First-principles data

Na3LiAl4C4 (P-6m2) by PET-OMAD-S (machine-learned potential) => cell volume per atom 14.8 A^3/atom
SrPtPb (No. 198) by r²SCAN => cell volume per atom 30.1 A^3/atom
Ta3MnFe2 (No. 123) by r²SCAN => cell volume per atom 14.4 A^3/atom
TlInF2 (No. 38) by r²SCAN => cell volume per atom 21.6 A^3/atom